{"compound": "bare Ir(111)", "system": "band of the bend of IrH bonded to 9 Ir (the lower in wavenumber of 2 such; one mode per cell) at the reacting site before the step Et* + H* → C2H6 (earlier: C2H6 dissociates at a bond to H), 1.0 nm² cell", "method": "r²SCAN+rVV10", "remark": "not checked against measurements", "per-cell infrared absorption intensity for light polarized normal to the surface [km/mol]": 0.0}
{"compound": "amorphous Ga2O3 (a-Ga2O3)", "system": "O atom (bonded to 3 Ga; 3.63 Å from the defect) at an O vacancy (charge 0; the missing O was bonded to 3 Ga; nearest metals Ga at 1.4 Å, Ga at 1.6 Å, Ga at 2.3 Å, Ga at 3.1 Å and Ga at 3.6 Å)", "method": "DFT-r2SCAN", "remark": "not checked against measurements; a learned potential made the glass; with the core hole its sign may differ", "initial-state chemical shift of the O 1s binding energy from its mean in the defect-free film [eV]": -0.30, "ΔEB(O 1s, initial state) with respect to the same site in the defect-free cell [eV]": 0.07}
{"compound": "reaction Hf(MeCp)2(NH2)* + H* → Hf(MeCp)(NH2)* + MeCpH* on Hf/N-terminated HfN(100)", "system": "MeCpH: 1-methylcyclopentadiene", "method": "r²SCAN+rVV10//rev-vdW-DF2", "remark": "this method puts whole depositions too far uphill", "reaction energy relative to isolated adsorbed species, without coadsorbate interactions [eV]": 0.08}
{"compound": "loss of one H atom from adsorbed CH3CH(CH3)NH to the Co/Si-terminated CoSi2(110) surface, leaving CH3CH(CH3)N* and H*", "method": "optB88-vdW//rev-vdW-DF2", "remark": "not checked against measurements", "reaction energy relative to isolated adsorbed species, without coadsorbate interactions [eV]": 0.07}